Calculated properties

| Formula | System | Theory | ¹⁷O principal hyperfine coupling constant (smallest in magnitude) [MHz] | ¹⁷O A-tensor eigenvalue of intermediate magnitude [MHz] | ¹⁷O principal hyperfine coupling constant (largest in magnitude) [MHz] | Core-polarization contribution to the ¹⁷O isotropic hyperfine coupling constant [MHz] |
|---|---|---|---|---|---|---|
| sapphire (aluminum(III) oxide) | aluminum-site iridium (IrAl), charge -1, spin 1/2, about C1 symmetry, nucleus: O with 3 Al at 1.78 to 1.93 Å and 1 Ir at 2.27 Å, 2.27 Å from the atom with the most spin | HSE06 hybrid DFT | -89.9 | -90.1 | -150 | 15.2 |